Calculated properties

## Ga6Sb5N (P31m)
PET-OMAD-S (machine-learned potential) results
energy of mixing from GaN and GaSb in the P63mc structure: 109.2 meV/atom

## Ga₃SbN₂ (Cmc2₁)
PET-OMAD-S (machine-learned potential) results
energy of mixing from GaN and GaSb in the P63mc structure: 274.6 meV/atom